Relaxed structures from a DFT study of Ni on Si's site at the Si core of the Frank partial of vacancy type in SiC (P63mc)

They can include metastable forms and reference structures, such as a clean host or a free molecule. Learned potentials proposed many of the starting structures, and made any amorphous part.

The defect in the dipole's cell (C360NiSi359, charge +2, net moment 2 μB), relaxed in r2SCAN:
720
Lattice="15.9459 -19.0004 0.0069 16.0182 19.0004 0.1043 0 0 12.3107" pbc="T T T"
Si 19.471 -8.439 0.046
C 14.194 -6.489 0.049
C 19.476 -6.553 0.066
Si 15.98 -5.934 0.065
Si 21.229 -5.877 0.07
C 16.026 -4.062 0.098
C 21.239 -4.015 0.088
C 10.708 -3.708 0.069
Si 17.789 -3.443 0.101
Si 22.974 -3.354 0.076
Si 12.549 -3.34 0.1
C 17.866 -1.568 0.136
C 23.086 -1.493 0.086
Si 16.128 -0.938 0.149
Si 21.333 -0.939 0.142
C 8.992 2.872 0.116
C 19.507 3.416 0.135
Si 10.74 3.756 0.149
Si 21.263 3.974 0.122
Si 16.035 4.058 0.142
C 10.69 5.609 0.112
Si 7.118 5.751 0.064
C 21.283 5.837 0.094
C 16.011 5.93 0.115
Si 12.46 6.38 0.114
Si 17.771 6.571 0.107
C 7.128 7.655 0.063
C 12.469 8.256 0.094
C 17.769 8.462 0.087
Si 10.661 8.686 0.085
Si 15.993 9.077 0.088
C 10.663 10.568 0.065
C 12.688 -1.513 0.18
Si 10.985 -0.871 0.241
C 16.128 0.927 0.178
C 21.375 0.908 0.218
Si 19.58 1.55 0.179
Si 14.394 1.551 0.197
C 14.296 3.41 0.154
C 11.046 0.917 0.287
Si 9.238 1.047 0.394
Si 6.335 0.248 1.224
C 7.998 -3.324 1.402
Si 4.46 -2.31 1.423
C 4.497 -0.356 1.357
Si 0.812 0.325 1.444
C 25.351 0.417 1.376
C 16.791 -16.752 1.48
C 18.621 -14.199 1.523
C 13.238 -14.035 1.51
Si 15.037 -13.485 1.519
Si 20.407 -13.515 1.547
C 15.043 -11.569 1.545
C 9.73 -11.088 1.526
Si 13.288 -10.82 1.541
C 7.945 -8.385 1.503
Si 11.515 -8.147 1.541
C 6.165 -5.675 1.478
Si 7.97 -5.232 1.461
C 2.634 -2.902 1.453
Si 24.221 -1.13 1.533
Si 27.26 0.537 1.5
C 6.351 2.288 1.477
Si 2.668 2.882 1.475
C 20.403 -11.588 1.573
Si 18.608 -10.997 1.562
C 18.597 -9.099 1.58
C 13.265 -8.93 1.557
C 23.926 -8.745 1.599
Si 16.829 -8.459 1.576
Si 22.118 -8.309 1.594
C 16.841 -6.57 1.6
C 22.117 -6.441 1.606
C 11.519 -6.265 1.557
Si 18.607 -5.942 1.608
Si 13.339 -5.835 1.59
Si 23.868 -5.724 1.604
C 18.64 -4.068 1.634
C 13.395 -3.984 1.634
C 23.85 -3.907 1.605
Si 15.18 -3.422 1.642
Si 20.388 -3.411 1.634
Si 9.814 -3.021 1.611
Si 25.499 -2.985 1.594
C 29.128 -2.947 1.586
C 30.933 -0.309 1.569
C 27.382 2.529 1.583
Si 29.208 3.032 1.592
Si 8.037 3.317 1.628
Si 23.875 3.823 1.614
C 8.03 5.22 1.616
C 23.934 5.658 1.602
C 18.644 5.928 1.646
Si 25.753 6.023 1.622
Si 9.779 6.103 1.643
Si 20.417 6.503 1.633
C 9.798 7.984 1.626
Si 7.983 8.377 1.603
C 15.123 8.423 1.63
C 20.42 8.386 1.617
Si 23.993 8.728 1.613
Si 13.33 8.944 1.629
Si 18.656 9.075 1.621
C 13.319 10.844 1.609
C 18.644 10.974 1.606
Si 11.51 11.303 1.6
Si 22.202 11.414 1.603
Si 16.86 11.63 1.606
C 11.495 13.225 1.586
C 16.845 13.553 1.59
Si 13.226 14.077 1.589
Si 18.641 14.17 1.581
Si 14.99 16.749 1.57
C 15.272 -1.556 1.686
C 20.473 -1.546 1.673
Si 13.55 -0.916 1.716
Si 18.721 -0.942 1.678
C 13.569 0.925 1.744
C 18.725 0.926 1.71
Si 16.974 1.562 1.705
C 11.681 3.323 1.699
C 16.902 3.437 1.68
C 22.101 3.356 1.677
Si 13.414 3.994 1.688
Si 18.647 4.053 1.672
C 13.373 5.842 1.656
Si 15.127 6.538 1.65
C 9.935 -1.182 1.811
Si 11.835 1.512 1.8
Si 22.199 1.513 1.842
C 8.765 -0.103 2.061
C 7.306 -0.572 2.578
Si 7.18 -2.525 2.897
Si 3.567 0.309 2.93
Si 24.495 1.272 2.853
C 14.05 -16.692 3.023
Si 15.882 -16.095 3.025
Si 8.848 -7.85 3.041
C 8.834 -5.951 3.018
Si 5.313 -4.952 3.01
C 5.348 -3.004 2.971
C 1.731 -0.325 2.973
C 3.59 2.239 3.006
Si 5.402 2.915 3.027
C 15.916 -14.173 3.054
Si 17.715 -13.554 3.066
Si 12.386 -13.295 3.054
C 17.718 -11.638 3.094
C 12.384 -11.383 3.075
Si 15.943 -10.97 3.09
Si 21.265 -10.885 3.12
Si 10.639 -10.564 3.068
C 15.935 -9.075 3.109
C 21.252 -8.998 3.128
C 10.601 -8.675 3.074
Si 14.178 -8.367 3.102
Si 19.472 -8.437 3.124
Si 24.8 -8.044 3.142
C 14.194 -6.489 3.127
C 19.48 -6.549 3.144
C 24.803 -6.175 3.141
Si 15.98 -5.933 3.142
Si 21.235 -5.87 3.147
Si 10.661 -5.576 3.096
Si 26.523 -5.27 3.138
C 10.708 -3.708 3.146
Si 22.992 -3.324 3.134
C 26.496 -3.333 3.132
Si 28.171 -2.347 3.114
C 23.16 -1.416 3.111
C 28.096 -0.276 3.072
Si 29.991 0.357 3.098
C 24.708 3.088 3.108
Si 26.554 3.331 3.136
C 5.385 4.872 3.079
C 26.604 5.249 3.148
Si 7.118 5.751 3.142
Si 23.071 6.337 3.147
C 7.128 7.655 3.14
C 10.666 10.565 3.142
C 21.304 10.846 3.143
C 15.976 10.98 3.148
Si 14.177 11.549 3.146
Si 19.538 11.584 3.142
C 14.151 13.49 3.132
C 19.53 13.506 3.123
Si 15.933 14.183 3.126
C 15.911 16.114 3.112
Si 17.735 16.748 3.096
C 16.026 -4.062 3.175
C 21.252 -4 3.163
Si 17.789 -3.442 3.177
Si 12.548 -3.34 3.177
C 17.864 -1.567 3.21
Si 16.128 -0.937 3.224
Si 21.355 -0.918 3.208
C 16.132 0.929 3.244
C 8.992 2.872 3.193
C 14.295 3.41 3.229
C 19.493 3.42 3.216
Si 10.74 3.756 3.226
Si 21.246 3.992 3.209
Si 16.034 4.057 3.215
C 10.691 5.609 3.19
C 16.011 5.929 3.191
C 21.276 5.851 3.176
Si 12.461 6.379 3.191
Si 17.771 6.571 3.182
C 23.076 8.208 3.15
C 12.47 8.255 3.171
C 17.769 8.462 3.163
Si 10.663 8.684 3.162
Si 21.32 8.957 3.153
Si 15.993 9.078 3.165
C 12.687 -1.512 3.256
Si 10.984 -0.871 3.318
C 21.288 0.914 3.333
Si 14.395 1.552 3.269
Si 19.546 1.551 3.268
C 11.045 0.917 3.364
Si 9.238 1.047 3.471
Si 6.335 0.247 4.302
C 4.497 -0.357 4.434
Si 7.97 -5.232 4.539
C 7.999 -3.324 4.48
C 2.633 -2.903 4.53
Si 4.459 -2.31 4.501
Si 0.796 0.324 4.521
C 25.26 0.454 4.457
C 16.786 -16.754 4.559
C 18.619 -14.201 4.601
C 13.234 -14.04 4.589
Si 15.033 -13.488 4.598
Si 20.406 -13.516 4.626
C 15.041 -11.572 4.623
C 9.73 -11.098 4.601
Si 18.607 -10.997 4.64
Si 13.286 -10.823 4.618
C 13.265 -8.932 4.634
C 7.946 -8.385 4.58
Si 11.515 -8.147 4.619
C 11.519 -6.265 4.635
C 6.166 -5.676 4.555
Si 24.224 -1.113 4.628
C 30.898 -0.308 4.644
Si 27.186 0.54 4.594
C 6.351 2.287 4.555
Si 2.665 2.881 4.554
Si 14.977 16.752 4.648
C 20.402 -11.59 4.651
C 18.597 -9.098 4.657
C 23.925 -8.75 4.678
Si 16.829 -8.459 4.654
Si 22.118 -8.309 4.671
C 16.842 -6.57 4.678
C 22.117 -6.44 4.683
Si 18.607 -5.941 4.686
Si 13.339 -5.834 4.668
Si 23.865 -5.716 4.677
C 18.642 -4.066 4.709
C 13.394 -3.984 4.711
C 23.844 -3.893 4.674
Si 15.179 -3.421 4.718
Si 20.391 -3.41 4.707
Si 9.814 -3.021 4.689
Si 25.498 -2.98 4.675
C 29.113 -2.934 4.662
C 20.484 -1.547 4.737
Si 18.722 -0.941 4.749
C 27.368 2.519 4.664
Si 29.194 3.026 4.672
Si 8.037 3.317 4.706
Si 23.875 3.799 4.664
Si 18.634 4.058 4.748
C 8.03 5.22 4.694
C 23.932 5.644 4.672
C 13.373 5.842 4.734
C 18.638 5.932 4.724
Si 25.754 6.005 4.69
Si 9.78 6.102 4.721
Si 15.127 6.538 4.727
Si 20.409 6.515 4.709
C 9.799 7.983 4.704
Si 7.983 8.374 4.682
C 15.125 8.422 4.708
C 20.416 8.394 4.694
Si 23.994 8.728 4.689
Si 13.331 8.942 4.706
Si 18.654 9.078 4.699
C 13.321 10.841 4.687
C 18.642 10.976 4.684
Si 11.512 11.298 4.681
Si 22.202 11.413 4.68
Si 16.859 11.631 4.683
C 11.498 13.216 4.671
C 16.844 13.554 4.667
Si 13.221 14.083 4.667
Si 18.641 14.17 4.659
C 15.27 -1.555 4.76
Si 13.549 -0.915 4.792
C 13.569 0.926 4.819
C 18.689 0.925 4.79
Si 16.954 1.562 4.784
C 11.681 3.323 4.776
C 16.891 3.438 4.757
C 22.088 3.36 4.751
Si 13.414 3.993 4.764
C 9.935 -1.182 4.889
Si 11.835 1.512 4.876
Si 22.155 1.516 4.923
C 8.766 -0.103 5.139
C 7.306 -0.572 5.656
Si 24.457 1.269 5.945
C 5.348 -3.004 6.048
Si 7.18 -2.525 5.974
C 1.725 -0.326 6.045
Si 3.565 0.309 6.005
C 14.039 -16.695 6.104
Si 15.875 -16.098 6.105
C 15.913 -14.175 6.132
Si 17.712 -13.556 6.144
Si 12.381 -13.3 6.132
Si 10.638 -10.568 6.142
Si 8.848 -7.851 6.119
C 8.834 -5.952 6.096
Si 5.313 -4.953 6.087
C 3.588 2.238 6.083
Si 5.401 2.914 6.104
C 17.717 -11.639 6.172
C 12.382 -11.387 6.152
Si 15.942 -10.972 6.167
Si 21.264 -10.886 6.198
C 15.934 -9.077 6.186
C 21.252 -8.999 6.205
C 10.6 -8.677 6.151
Si 14.178 -8.369 6.179
Si 19.472 -8.438 6.202
Si 24.8 -8.044 6.217
C 14.193 -6.49 6.204
C 19.478 -6.55 6.222
C 24.802 -6.175 6.213
Si 15.979 -5.934 6.219
Si 21.233 -5.872 6.224
Si 10.661 -5.576 6.174
Si 26.52 -5.27 6.217
C 21.247 -4.005 6.239
C 10.708 -3.707 6.224
Si 22.985 -3.325 6.211
C 26.49 -3.337 6.214
Si 28.157 -2.344 6.201
C 23.142 -1.421 6.188
C 28.049 -0.275 6.181
Si 29.965 0.357 6.185
C 24.691 3.087 6.185
Si 26.539 3.323 6.211
C 5.384 4.871 6.157
C 26.599 5.243 6.226
Si 7.118 5.75 6.22
C 21.269 5.862 6.247
Si 23.068 6.34 6.215
C 7.128 7.654 6.219
C 23.075 8.21 6.224
C 12.47 8.254 6.249
C 17.769 8.464 6.242
Si 10.663 8.684 6.241
Si 21.319 8.958 6.231
Si 15.992 9.078 6.243
C 10.665 10.565 6.222
C 21.304 10.847 6.221
C 15.976 10.98 6.225
Si 14.177 11.549 6.222
Si 19.538 11.585 6.219
C 14.15 13.49 6.206
C 19.53 13.505 6.2
Si 15.932 14.184 6.203
C 15.909 16.115 6.186
Si 17.732 16.748 6.171
C 16.024 -4.062 6.251
Si 17.786 -3.443 6.252
Si 12.549 -3.339 6.255
C 17.858 -1.569 6.28
C 12.688 -1.512 6.335
Si 16.123 -0.936 6.298
Si 21.34 -0.922 6.281
C 16.118 0.929 6.325
Si 14.388 1.552 6.348
Si 19.511 1.553 6.338
C 8.992 2.872 6.271
C 14.292 3.41 6.308
C 19.48 3.424 6.289
Si 10.74 3.756 6.304
Si 21.229 4.008 6.274
Si 16.03 4.059 6.295
C 10.691 5.609 6.268
C 16.01 5.93 6.27
Si 12.462 6.378 6.269
Si 17.769 6.573 6.261
Si 10.986 -0.871 6.396
C 11.048 0.917 6.442
C 21.24 0.91 6.398
Si 9.239 1.047 6.549
Si 6.336 0.247 7.378
C 4.496 -0.357 7.51
C 16.783 -16.754 7.637
C 6.166 -5.676 7.633
Si 7.97 -5.232 7.616
C 7.999 -3.324 7.558
C 2.633 -2.903 7.606
Si 4.459 -2.31 7.577
Si 0.798 0.324 7.595
C 25.218 0.45 7.609
C 6.351 2.287 7.632
Si 2.664 2.881 7.631
C 18.618 -14.201 7.678
C 13.229 -14.044 7.668
Si 15.03 -13.491 7.676
Si 20.405 -13.516 7.703
C 15.04 -11.574 7.701
C 20.402 -11.589 7.729
C 9.73 -11.095 7.677
Si 18.607 -10.998 7.717
Si 13.285 -10.824 7.695
C 18.597 -9.1 7.734
C 13.264 -8.932 7.711
Si 16.828 -8.461 7.731
C 7.945 -8.386 7.658
Si 22.117 -8.309 7.748
Si 11.514 -8.148 7.696
C 11.519 -6.265 7.713
Si 13.339 -5.835 7.745
Si 23.865 -5.722 7.75
C 23.842 -3.907 7.745
C 29.118 -2.946 7.734
Si 24.191 -1.126 7.718
C 30.905 -0.31 7.714
Si 27.148 0.544 7.728
Si 23.855 3.826 7.72
C 23.925 5.662 7.743
C 16.845 13.553 7.743
Si 13.222 14.079 7.744
Si 18.641 14.17 7.735
Si 14.979 16.749 7.724
C 23.925 -8.746 7.756
C 16.839 -6.572 7.755
C 22.115 -6.442 7.76
Si 18.604 -5.944 7.763
C 18.634 -4.071 7.786
C 13.395 -3.984 7.789
Si 15.18 -3.421 7.797
Si 20.38 -3.418 7.78
Si 9.815 -3.02 7.766
Si 25.487 -2.978 7.751
C 15.273 -1.555 7.84
C 20.451 -1.558 7.797
Si 18.703 -0.941 7.82
C 27.355 2.515 7.752
Si 29.185 3.021 7.753
Si 8.038 3.316 7.784
C 16.89 3.439 7.837
C 22.065 3.388 7.808
Si 13.414 3.993 7.844
Si 18.634 4.059 7.827
C 8.03 5.22 7.771
C 13.373 5.842 7.813
C 18.639 5.932 7.803
Si 25.75 6.01 7.764
Si 9.78 6.102 7.798
Si 15.127 6.538 7.807
Si 20.412 6.512 7.791
C 9.798 7.983 7.782
Si 7.983 8.376 7.76
C 15.124 8.423 7.786
C 20.418 8.392 7.775
Si 23.993 8.725 7.766
Si 13.33 8.943 7.784
Si 18.655 9.077 7.778
C 13.319 10.843 7.764
C 18.643 10.975 7.762
Si 11.51 11.302 7.761
Si 22.202 11.413 7.758
Si 16.86 11.63 7.76
C 11.493 13.223 7.754
Si 13.551 -0.915 7.871
C 13.57 0.926 7.901
C 18.669 0.925 7.867
Si 22.087 1.544 7.941
Si 16.942 1.563 7.864
C 11.681 3.323 7.855
C 9.936 -1.181 7.967
Si 11.836 1.512 7.956
C 8.766 -0.102 8.216
C 7.306 -0.571 8.733
Si 24.261 1.357 8.93
C 5.348 -3.004 9.125
Si 7.18 -2.525 9.051
C 1.732 -0.326 9.12
Si 3.568 0.309 9.081
C 14.037 -16.698 9.183
Si 15.874 -16.098 9.183
C 15.913 -14.175 9.21
Si 17.713 -13.556 9.221
Si 12.379 -13.299 9.21
C 17.717 -11.639 9.249
C 12.382 -11.385 9.231
Si 15.942 -10.971 9.244
Si 10.637 -10.567 9.219
C 10.6 -8.677 9.228
Si 8.847 -7.851 9.196
C 8.834 -5.952 9.174
Si 5.313 -4.953 9.165
C 23.064 -1.487 9.225
C 3.59 2.238 9.159
Si 5.402 2.915 9.181
C 24.677 3.119 9.234
C 5.385 4.872 9.234
Si 17.735 16.747 9.247
Si 21.265 -10.884 9.276
C 15.934 -9.077 9.263
C 21.252 -8.996 9.284
Si 14.178 -8.368 9.256
Si 19.47 -8.44 9.279
Si 24.798 -8.038 9.298
C 19.475 -6.554 9.3
C 14.193 -6.49 9.281
C 24.799 -6.163 9.295
Si 15.979 -5.934 9.297
Si 21.227 -5.877 9.301
Si 10.661 -5.576 9.251
Si 26.514 -5.255 9.3
C 16.025 -4.062 9.33
C 21.234 -4.016 9.315
C 10.708 -3.707 9.302
Si 17.787 -3.443 9.332
Si 12.549 -3.34 9.333
Si 22.965 -3.349 9.272
C 26.481 -3.308 9.298
Si 28.173 -2.359 9.278
Si 21.298 -0.939 9.331
C 28.124 -0.342 9.251
Si 29.987 0.348 9.27
C 8.992 2.872 9.349
Si 26.518 3.332 9.28
C 26.594 5.253 9.302
C 10.691 5.609 9.346
Si 7.118 5.751 9.297
C 16.011 5.93 9.349
C 21.274 5.851 9.335
Si 23.071 6.334 9.298
Si 12.461 6.379 9.347
Si 17.771 6.572 9.341
C 7.128 7.655 9.296
C 23.076 8.206 9.305
C 12.469 8.256 9.327
C 17.77 8.462 9.321
Si 10.661 8.685 9.318
Si 21.32 8.956 9.311
Si 15.993 9.077 9.321
C 10.663 10.567 9.3
C 21.304 10.846 9.299
C 15.977 10.979 9.303
Si 14.178 11.549 9.299
Si 19.539 11.584 9.297
C 14.154 13.488 9.283
C 19.53 13.505 9.278
Si 15.935 14.182 9.279
C 15.913 16.112 9.261
C 17.863 -1.568 9.365
C 12.689 -1.512 9.413
Si 16.126 -0.937 9.381
C 16.125 0.929 9.412
C 21.217 0.9 9.438
Si 14.391 1.552 9.431
Si 19.5 1.551 9.409
C 14.294 3.41 9.388
C 19.486 3.421 9.37
Si 10.74 3.756 9.382
Si 21.24 3.995 9.354
Si 16.033 4.058 9.376
Si 10.986 -0.871 9.475
C 11.047 0.917 9.52
Si 9.239 1.047 9.627
Si 6.336 0.247 10.456
C 7.999 -3.324 10.635
C 4.497 -0.356 10.588
C 16.79 -16.754 10.712
C 13.234 -14.036 10.745
C 7.945 -8.386 10.736
C 6.165 -5.676 10.711
Si 7.97 -5.232 10.694
C 2.634 -2.903 10.684
Si 4.46 -2.31 10.655
Si 0.812 0.322 10.67
C 23.973 0.752 10.716
C 6.351 2.287 10.709
Si 2.667 2.882 10.707
C 18.62 -14.2 10.756
Si 15.034 -13.488 10.752
Si 20.406 -13.516 10.78
C 15.042 -11.571 10.778
C 20.402 -11.589 10.806
C 9.728 -11.093 10.756
Si 18.607 -10.998 10.795
Si 13.287 -10.821 10.771
C 18.596 -9.1 10.812
C 13.265 -8.93 10.788
C 23.925 -8.745 10.833
Si 16.828 -8.46 10.809
Si 22.121 -8.301 10.826
Si 11.514 -8.148 10.773
C 16.84 -6.571 10.833
C 22.123 -6.428 10.838
C 11.519 -6.265 10.79
Si 18.605 -5.943 10.841
Si 13.339 -5.835 10.823
Si 23.874 -5.69 10.831
C 23.852 -3.849 10.828
Si 9.814 -3.021 10.844
C 29.13 -2.954 10.812
Si 25.489 -2.874 10.825
Si 23.952 -1.085 10.797
C 30.935 -0.314 10.791
Ni 27.421 0.588 10.809
C 27.33 2.598 10.843
Si 29.182 3.019 10.832
Si 23.876 3.804 10.803
C 8.03 5.22 10.849
C 23.93 5.644 10.832
Si 25.75 6.015 10.841
Si 7.983 8.377 10.837
Si 23.993 8.727 10.845
C 13.32 10.843 10.842
C 18.643 10.974 10.84
Si 11.511 11.302 10.836
Si 22.202 11.413 10.836
Si 16.86 11.63 10.838
C 11.498 13.222 10.824
C 16.846 13.553 10.821
Si 13.228 14.075 10.821
Si 18.642 14.17 10.813
Si 14.991 16.745 10.8
C 18.638 -4.069 10.866
C 13.395 -3.984 10.867
Si 15.18 -3.422 10.875
Si 20.387 -3.417 10.864
C 15.273 -1.556 10.92
C 20.473 -1.551 10.897
Si 13.551 -0.916 10.95
Si 18.717 -0.944 10.909
Si 22.141 1.465 10.934
Si 8.037 3.317 10.861
C 11.681 3.323 10.933
C 22.109 3.317 10.885
C 16.898 3.437 10.917
Si 13.414 3.994 10.922
Si 18.642 4.055 10.908
C 13.373 5.843 10.89
C 18.642 5.929 10.883
Si 9.779 6.103 10.876
Si 15.127 6.538 10.885
Si 20.415 6.508 10.871
C 9.798 7.984 10.859
C 15.124 8.423 10.864
C 20.419 8.389 10.854
Si 13.33 8.943 10.862
Si 18.656 9.076 10.856
C 9.935 -1.182 11.045
C 13.569 0.926 10.98
C 18.701 0.923 10.96
Si 11.836 1.512 11.034
Si 16.96 1.561 10.951
C 8.765 -0.103 11.294
C 7.305 -0.572 11.811
Si 7.18 -2.525 12.129
Si 5.313 -4.952 12.243
C 5.348 -3.003 12.203
C 1.734 -0.325 12.201
Si 3.569 0.309 12.16
Si 24.815 1.355 12.192
C 3.591 2.239 12.237
C 14.053 -16.695 12.255
Si 15.884 -16.094 12.257
C 15.917 -14.172 12.287
Si 17.715 -13.554 12.298
Si 12.39 -13.286 12.287
C 17.718 -11.638 12.327
C 12.385 -11.379 12.308
Si 15.943 -10.969 12.322
Si 10.637 -10.565 12.298
C 15.934 -9.075 12.342
C 10.6 -8.676 12.306
Si 14.178 -8.367 12.334
Si 8.847 -7.851 12.274
C 8.833 -5.951 12.251
Si 10.661 -5.576 12.329
Si 28.192 -2.36 12.347
C 28.204 -0.33 12.341
Si 30.028 0.35 12.329
Si 5.402 2.915 12.259
C 5.385 4.872 12.312
C 15.915 16.112 12.342
Si 17.737 16.748 12.327
Si 21.265 -10.883 12.352
C 21.253 -8.995 12.359
Si 24.799 -8.037 12.37
C 24.801 -6.162 12.367
Si 26.518 -5.254 12.361
C 26.489 -3.301 12.351
C 24.692 3.125 12.368
Si 26.571 3.388 12.382
C 26.599 5.281 12.392
Si 23.074 6.334 12.378
C 23.077 8.205 12.382
Si 21.321 8.957 12.388
C 21.305 10.846 12.377
C 15.977 10.979 12.381
Si 14.178 11.549 12.378
Si 19.539 11.584 12.375
C 14.154 13.488 12.363
C 19.53 13.506 12.356
Si 15.935 14.182 12.358
